Calculated properties

When AlAsO₄ (aluminum arsenate) (C222₁, orthorhombic) (biaxially strained by -1% in the (001) plane) is calculated with LDA, the calculated smallest direct gap is 4.043 eV.